DFT results

r2SCAN meta-GGA gives GeSc2Se2Te2 (I-4m2) (-3.6% biaxial strain in the (001) plane) an orientationally averaged effective hole mass (harmonic average) of 0.147 m₀, a strain energy Es of 36.36 meV per atom and an average in-plane stress (tensile positive) of -6.715 GPa.

r2SCAN meta-GGA gives a two-dimensional crystal of cesium fluoride (CsF) (using the TlF cell parameters) (remark: doubtful) an orientationally averaged effective hole mass (harmonic average) of 3.837 m₀.